Calculated properties

According to DFT-LDA, the (110) surface plane of AgSc3Mg4 (P4/mmm) (12.3-Å-thick slab) has a work function of 3.3 eV.

According to GGA-PBEsol, the (100) surface of Ta2WTiC4 (I-4m2) (8.8 Å film) has a work function of 3.8 eV.

According to GGA-PBEsol, the (110) surface of W2MoCo3 (Pmm2) (8.5 Å film) has a work function of 5.0 eV.

At the HSE level, the (100) surface plane of IrY3 (Pnma) (10.7-Å-thick slab) shows a work function of 3.0 eV.

At the SG4 level, the (010) surface plane of CuPtLa3 (C2/m) (8.1-Å-thick slab) shows a work function of 2.8 eV.

At the r²SCAN level, the Nb_{Ti} defect in a sheet of TiS2 (on 1 of 12 sublattice sites) shows a work function of 5.7 eV.

According to HSE, a (111) film of Rh3Ga (about 13 Å thick, with In for the outermost Ga) has a work function of 4.8 eV.

At the r²SCAN+D3(BJ) level, the (001) surface plane of RhIr2La4 (C2/m) (12.6-Å-thick slab) shows a work function of 2.7 eV.

According to r²SCAN+rVV10, the (110) surface plane of NiTaTi2 (P4/mmm) (8.4-Å-thick slab) has a work function of 4.4 eV.

According to TM, the (100) surface of Rh8Pt (I4/mmm) (8.1 Å film) has a work function of 4.5 eV.

At the MGGAC level, the (110) surface plane of InPdRhY (F-43m) (9.4-Å-thick slab) shows a work function of 3.7 eV.

At the HSE level, the (10-10) surface of ScZrIn (P63/mmc) (4.3 Å film) shows a work function of 3.5 eV.